Computed values

According to r2SCAN meta-GGA, migration of the boron interstitial in Ni2Al3 [No. 164] (minimum-energy state with B replacing and expelling an Ni atom, at the highest saddle for diffusion within the (001) plane, 3 Ni and 3 Al around B, displaced host Al) has a shortest B-Ni distance of 1.94 Å, a shortest B-Al distance of 2.07 Å, a distance of B from the nearest ideal Al site (a vacated one) of 1.23 Å and a length of B's hop of 2.18 Å.

At the DFT (PBEsol) level, wurtzite ZnO containing 8.33 at.% cadmium relative to total cations ((0001) film, 0% biaxial strain, one Zn44Cd4O48 SQS) (remark: not checked against measurements; the gap is narrow, which makes responses unsure) shows a static permittivity perpendicular to c (at fixed strain) of 10.59 and a static permittivity along c (at fixed strain) of 11.40.

According to rev-vdW-DF2//r2SCAN+rVV10, the reaction HF(g) → HF(surface, split or whole) on initially bare monoclinic WO3 (001) surface at a HF coverage of 5.5 nm⁻² (in-plane supercell area: 1.08 nm2) (remark: not checked against measurements) has a mean reaction energy (from zero up to this coverage) of -0.86 eV and a mean reaction energy (from 3.7 per nm² up to this coverage) of -0.90 eV.

According to transition-state theory on RPBE with r2SCAN+rVV10's prefactor, a single Au adatom on Mo(110) under 3% of biaxial compression (remark: not checked against measurements) has a rate per path of hopping in the easiest direction (25 °C) of 6.1e+08 s⁻¹, a rate per path of hopping in the easiest direction (100 °C) of 2.3e+09 s⁻¹ and a rate per path of hopping in the easiest direction (250 °C) of 1e+10 s⁻¹.

At the PBEsol ΔSCF on r2SCAN geometries level, the (P_{Si} + Ti_{Si}) complex in 4H-silicon carbide (4H polytype, charge +1, on the Si site with 4 C at 1.88 to 1.89 Å, atom: P with 4 C at 1.78 to 1.83 Å, part of the defect) (remark: such values missed their lab check, which had only other elements) shows a core-level P 2p binding-energy shift (relative to P on Si's site at charge +1) of -0.07 eV.

At the HISS level, the F_O defect in a-In-Ga-Zn-O with a cation ratio of In:Ga:Zn = 1:1:2 (O site originally coordinated by Ga (1.82 Å) and two Zn (1.96, 1.97 Å), EF at the CBM, referenced to ½F2 and ½O2) (remark: a learned potential made the glass; not checked against measurements; one site in one model; includes a lasting rearrangement of the glass) shows a formation energy (charge -1) of 1.08 eV.

According to rev-vdW-DF2, Al(C2H5)(ads) → Al(ads) + C2H5(ads) on RuAl(110) with mixed Al/Ru termination has a Al-C distance in the transition state (breaking bond) of 2.47 Å, a magnitude of the transition state's imaginary frequency (rigid slab) of 174 cm-1, a net Bader charge on the adsorbate in the transition state of 0.70 e and a zero-point correction to the forward barrier of -0.06 eV.

At the ωB97M-V/SMD//B3LYP-D4 level, the cleavage of the Ge–O bond by HF in water for the Ge(OGeH3)2(OH)-OGeH3 cluster model of GeO2 (explicit solvation by 3 further H2O, 1 mol dm⁻³ etchant, by an associative mechanism) (remark: this method missed its lab check; the change with temperature is unreliable) shows a Gibbs energy barrier at 80 °C (largest rise from the reactants or any minimum reached first) of 56.7 kJ/mol and a log10 of the Eyring rate per bond in s⁻¹ (80 °C, 1 mol/L of etchant) of 4.5.

According to DFT (PBEsol), the band of the symmetric C-H stretch of CH3 bonded to N (2 modes per cell) at the reacting site before the step O-H* + (O)2Hf(C5H5)(NMe2)* → (O)3Hf(C5H5)* + HNMe2 (earlier: HfCp(NMe2)3 binds at O-H and loses NMe2 as HNMe2, then the grafted group loses NMe2 as HNMe2 to another O-H) on amorphous SiO2 with 4.1 OH/nm² (slab model with a cell area of 1.5 nm²) (remark: not checked against measurements; one small patch, and a learned potential made the glass; rough, from few k-points) has an infrared intensity (per cell, summed over both in-plane directions) of 200 km/mol.

According to r2SCAN+rVV10, aniline adsorbed on GaN(10-10), with one NH2 on each top Ga and one H on each top N (coverage 1.01 per nm², intact) (remark: not checked against measurements) has an adsorption energy (negative if bound) of -0.73 eV.

According to r2SCAN ΔSCF on r2SCAN+rVV10 geometries, a Sn atom (bonded to 4 N, and to 2 Cu of the surface) of intact adsorbed Sn(NMe2)4 on bare (111)-oriented copper surface (adsorbed at an areal density of 0.67/nm²) (remark: not checked against measurements; partly dissociated, with a bond stretched by over 18%; at best metastable, as a reacted form is lower) has a core-level Sn 3d5/2 binding-energy shift (relative to Sn bonded to 4 N in gaseous Sn(NMe2)4, after adding the adsorbate-free surface's work function) of -1.54 eV, an initial-state part of the Sn 3d5/2 shift (relative to Sn bonded to 4 N in gaseous Sn(NMe2)4, after adding the adsorbate-free surface's work function) of 0.84 eV and a final-state (screening) part of the Sn 3d5/2 shift (relative to Sn bonded to 4 N in gaseous Sn(NMe2)4, after adding the adsorbate-free surface's work function) of -2.38 eV.

At the HSE06 on r2SCAN+rVV10 geometries level, zincblende Al0.75Sc0.25N containing substitutional Be (8.33 at.%, cation basis) and O (8.33 at.%, anion basis) (zero stress, one Al32Sc12Be4N44O4 special quasirandom structure (SQS)) (remark: not checked against measurements) shows an energy relative to the wurtzite phase of 104.0 meV per formula unit.